DFT results

According to DFT (r2SCAN), BaAl2ZrO6 in P4/mmm has a volume per atom of 10 A^3/atom.

At the DFT (r2SCAN) level, monoclinic ordered InP0.375As0.625 in P2, No. 3 shows a volume per atom of 27 A^3/atom.

At the PET-OMat-S (machine-learned potential) level, rhombohedral ordered CdS0.6Se0.4 in R3m, No. 160 shows a volume per atom of 28 A^3/atom.

According to DFT-PBEsol, In4Se3 in Pnnm (+3.6% biaxial strain in the (001) plane) has a volume per atom of 28 A^3/atom.

According to DFT-PBE, tetragonal Ta2Zr in I4/mmm, No. 139 (under uniaxial strain of -1.5% in the [001] direction) has a volume per atom of 20 A^3/atom.

According to revPBE, tetragonal CuO2Zn in P-4m2, No. 115 has a volume per atom of 12 A^3/atom.

According to DFT-PBE, rhombohedral ordered In0.5Ga0.5Sb0.5As0.5 in R3m, No. 160 has a volume per atom of 30 A^3/atom.

At the MACE-MPA-0 (machine-learned potential) level, Ta5NbC6 in P-6 (at 3 GPa) shows a volume per atom of 12 A^3/atom.